Calculated properties

clean (110) surface of molybdenum, C atom (bonded to H and 2 C, and to Mo of the surface; C-C 1.44 to 1.47 Å, C-surface Mo 2.15 Å) of intact adsorbed thiophene, coverage = 0.89/nm2 / r2SCAN ΔSCF on r2SCAN+rVV10 geometries (remark: its lab check passed, but had no case like this; at best metastable, as a reacted form is lower) / core-level C 1s binding energy (from the Fermi level, calibrated to one measured line): 284.03 eV
gaseous BH(PH3), name: hydrido(phosphine)boron / B2GP-PLYP-D3(BJ)//ωB97X-D3(BJ) (remark: not checked against measurements) / vertical ionization energy: 7.20 eV / adiabatic ionization energy: 6.89 eV / adiabatic electron affinity: 0.37 eV / anion vertical detachment energy: 0.59 eV
a-In–Ga–Zn–O with cation ratio In:Ga:Zn = 1:2:1, Ga atom (bonded to 4 O; 2.35 Å from the defect) at an O vacancy holding two H (charge +2; as one H on metal and a hydroxyl; the missing O was bonded to 1 Ga and 3 Zn; nearest metals Zn at 1.8 Å, Zn at 1.9 Å, Zn at 2.1 Å, Ga at 2.4 Å and In at 3.4 Å) / LAK on r2SCAN geometries (remark: such values missed their lab check; a learned potential made the glass) / quadrupole coupling C_Q of ⁷¹Ga: 12.8 MHz
bare Cu(111), Cl atom (in Cl5Si2; bonded to Si; Cl-Si 2.12 Å; one of 3 alike) of reacted Si2Cl6 (split into Cl5Si2 (on Cu) and Cl (on Cu)), coverage 1.14 per nm² / r2SCAN on r2SCAN+rVV10 geometries (remark: other products may be lower) / Bader charge of Cl (ground state): -0.73 e / Bader charge of Cl (with the core hole, counting its charge): -0.07 e / adsorbate's gain of Bader electrons with the core hole (which overstates the charge transfer): 0.64 / range of the initial-state Cl 2p3/2 shifts over the like atoms (highest less lowest): 0.20 eV
one Ir adatom on Ir(111) with substitutional Ge at x = 0.25 in the first atomic layer / DFT (PBEsol) (remark: not checked against measurements; the adatom is metastable, as it's lower once it enters or rearranges the surface; the adatom is partly embedded, or the surface buckles under it; the added element's arrangement is assumed) / hopping diffusion barrier in the easiest direction: 0.505 eV / barrier for exchange with a surface atom: 0.188 eV
W (Im-3m), in tension along [210], other stresses relaxed / DFT (PBEsol) (remark: not checked against measurements) / engineering tensile strain at the peak stress: 12.5 %
deprotonation of [Ru(C2H3N3)(H2O)5]²⁺ in water to give [Ru(C2H2N3)(H2O)5]⁺ and H⁺, ligand, in any protonation state: 1,2,4-triazole / PBE0-D3(BJ)/SMD//B3LYP-D4 with no outer waters and a literature proton hydration energy (remark: the same calculation in ωB97M-V/SMD missed its lab check; the method's mean absolute error on like measurements is 4.1 log units) / pKa at 25 °C: 7.6
Hf0.5Zr0.5O2:Sc (12.5 cat%) in the monoclinic P21/c phase with compensating V_O on 3.12% of sites, epitaxial constraint: polar phase (001), biaxial strain +2%, orientation of lowest energy for this phase, 1 SQS, Hf14Zr14Sc4O62 / r2SCAN+rVV10 / effective coordination number of O: 3.4 / mean bond length of O: 2.127 Å
CO(ads) on HfN(100), mixed Hf–N termination, A = 1.03 nm² / RPBE//rev-vdW-DF2 (remark: not checked against measurements) / mean adsorption energy per adsorbate (negative if bound) (11.7 per nm²): -0.44 eV / mean adsorption energy per adsorbate (negative if bound) (13.6 per nm²): -0.23 eV / mean adsorption energy per adsorbate (negative if bound) (14.6 per nm²): -0.14 eV
AlMe3 adsorbed on Ge(100)-(2×1), with one H on each dimer atom, coverage 0.78 per nm², intact / rev-vdW-DF2//r2SCAN+rVV10 (remark: not checked against measurements; counts from the monomer, though the vapour can be largely dimers) / adsorption energy (negative if bound): -0.51 eV
O vacancy with added NH near the interface of amorphous SiO2 on amorphous InGaZnO4, a-InGaZnO4 side of interface 1, d = 1.3 Å / HISS (remark: one site in one model; a lower structure may be missing; not checked against measurements) / binding energy (positive if bound) relative to a free NH radical (Fermi level at mid-gap of amorphous InGaZnO4): 1.97 eV
1.5×10²¹ cm⁻³ As-doped Si3Ge (P-4m2 host, Ge-site dopant fraction 12.5%), long-range-ordered alloy, regularly spaced neutral dopants, constrained to the pristine r2SCAN cell, no SO coupling / LAK on r2SCAN geometries (remark: the same calculation in HSE06 missed its lab check; the sampled k-points may miss some valleys) / optical effective mass (undoped host with as many electrons in jellium): 0.473 m_e / unscreened plasma energy (undoped host with as many electrons in jellium): 2.10 eV
nitrogen substituting for oxygen in amorphous indium gallium zinc oxide (In:Ga:Zn = 3:1:2) / HSE06 hybrid DFT (remark: a learned potential made the glass; not checked against measurements, and a related check on crystals missed; a single hole may be bound too weakly) / standard deviation over sites of the effective correlation energy U: 0.92 eV
hydroxylated monoclinic ZrO2 (-111) facet with 4.5 μ-OH groups per nm², surface Zr atom (bonded to 6 O, and to N of the adsorbate; 1.5 Å below the adsorbate-free surface's top heavy atom) beside the adsorbed product of the step O-Zr(C5H5)(NMe2)2* + H2O → O-Zr(C5H5)(NMe2)(OH)* + HNMe2 (earlier: ZrCp(NMe2)3 binds at O-H and loses NMe2 as HNMe2), coverage = 0.75/nm2 / HSE06 ΔSCF on r2SCAN+rVV10 geometries (remark: its lab check passed, but had no case like this; the product may have lower forms; less sure for a transition metal in a compound) / core-level Zr 3d5/2 binding-energy shift (relative to the substrate's own line): -0.04 eV
non-crystalline In-Zn oxide of metal composition In:Zn = 1:2, In atom (bonded to 5 O; 3.56 Å from the defect) at interstitial H (charge -1; as H on metal; nearest metals Zn at 1.7 Å, Zn at 1.7 Å, Zn at 1.8 Å, Zn at 2.8 Å and In at 3.2 Å) / r2SCAN meta-GGA (remark: such values missed their lab check, which had only other elements; a learned potential made the glass; it may ionize in a larger cell; usually not the lowest form at this charge) / quadrupole coupling C_Q of ¹¹⁵In: 133 MHz / field-gradient asymmetry η: 0.56
gas-phase dissociative electron attachment e⁻ + SiCl2(SMe) → SiCl2⁻ + SMe / PBE0-D3(BJ)//ωB97X-D3(BJ) (remark: not checked against measurements) / thermochemical threshold energy at 0 K: 0.78 eV